{"formula": "a-InGaZnO₄", "case": "In atom (neighbours O at 2.10, 2.10, 2.16, 2.17, 2.21 and 2.45 Å; nearest metal Ga at 3.06 Å; 5.3 Å from the defect) at an O vacancy with one H 4.1 Å away (charge 0; as H on metal; the missing O was bonded to 2 In, 1 Ga and 1 Zn; the metals nearest to the vacant site are In at 1.9 Å, In at 2.1 Å, Zn at 2.2 Å, Ga at 3.3 Å and Ga at 3.4 Å)", "xc": "LAK on r²SCAN geometries", "remark": "not checked against measurements; a learned potential made the glass; it may ionize in a larger cell; the isotropic part lacks core polarization; this form is never the stable one in HSE06", "a_iso(¹¹⁵In) [MHz]": 102, "principal value of A(¹¹⁵In) with the smallest magnitude [MHz]": 100, "intermediate-magnitude principal value of the ¹¹⁵In hyperfine tensor [MHz]": 100, "strongest principal hyperfine coupling to the indium-115 nucleus [MHz]": 105}